Simulation summary

Task: estimate the PBEsol result for rhombohedral As3 B7 Sb4 (space group R3, rhombohedral) ((0001)-plane biaxial strain: -2.4%).
Answer: volume 15 Å³ per atom

Task: estimate the r2SCAN result for orthorhombic Ca1 Pb2 Te3 (space group Immm, orthorhombic) (uniaxial [010] strain of +0.5%).
Answer: hole mass (harmonic mean over directions) 0.183 m_e, energy relative to the unstrained cell 0.256 meV/atom and uniaxial stress, positive in tension 0.508 GPa